LaTeF in P63/mmc was studied in r2SCAN meta-GGA, where its orientationally averaged effective hole mass (harmonic average) equals 0.443 m_e. Within N12, tetragonal silver cadmium vanadium telluride Ag$_{2}$CdVTe$_{4}$ in I$\bar{4}$2m, no. 121 is found to have a V/N of 31.1 A^3/atom. Within HSE06 hybrid DFT, monoclinic Mg$_{2}$Zn$_{2}$STe$_{2}$Se in Pm, no. 6 is found to have a formation energy per atom of -0.96 eV/atom. YInS2 in R-3m was studied in HSE06 hybrid DFT, where its theoretical minimum direct band gap equals 2.764 eV. Within PET-OMat-S (machine-learned potential), MnFeAl in P4/nmm (remark: without LO-TO splitting) is found to have a top zone-centre optical mode of 347 1/cm. Within MACE-MPA-0 (machine-learned potential), monoclinic indium aluminum antimonide In$_{5}$Al$_{3}$Sb$_{8}$ in Cm, no. 8 is found to have a compression modulus of 44 GPa. Within HSE06 hybrid DFT, triclinic lanthanum gold sulfide La$_{3}$AuS$_{6}$ in P$\bar{1}$, no. 2 (ε$_{biax}$ = -2.4% in the (001) plane) is found to have a first-shell S bond distance (max.) of 2.903 Å and a strain along the (001) plane normal of 3.095 %. rhombohedral magnesium lead zinc telluride MgPb$_{5}$ZnTe$_{7}$ in R3m, no. 160 was studied in DFT (PBEsol), where its formation energy per atom equals -0.25 eV/atom. Ba2IrZnO6 in Fm-3m was studied in LDA (VWN) (remark: not the ground state), where its mean density of states in a window of roughly ±0.2 eV centred on E$_{F}$ equals 0.541 states/eV per atom, its degree of spin polarisation around E$_{F}$ equals 21.42 % and its maximum local spin moment equals 0.981 μ_B. rhombohedral scandium bismuth selenide ScBi$_{3}$Se$_{6}$ in R3m, no. 160 was studied in r2SCAN+rVV10 (remark: doubtful: it includes the strain energy of another functional's geometry), where its formation energy per atom equals -0.79 eV/atom. monoclinic Cu$_{4}$SiGeS$_{6}$ in Cm, no. 8 was studied in PET-OMat-S (machine-learned potential), where its formation energy per atom equals -0.39 eV/atom. orthorhombic FeRuIr$_{6}$ intermetallic in Cmmm, no. 65 was studied in MACE-MPA-0 (machine-learned potential) (remark: not the ground state), where its compression modulus equals 370 GPa. WPt2 in Immm (at 8 GPa) was studied in AM05, where its V/N equals 14.5 A^3/atom. orthorhombic Ba$_{4}$Mg$_{2}$PtAuSn$_{4}$ in Imm2, no. 44 was studied in HSE06 hybrid DFT, where its theoretical band-gap energy equals 0.00 eV. rhombohedral Ga$_{5}$N$_{4}$Sb in R3m, no. 160 was studied in DFT (PBEsol), where its formation energy per atom equals -0.36 eV/atom. Within AFQMC, NaAgF2 in C2/m is found to have a crystal binding energy relative to isolated atoms of 3.438 eV/atom.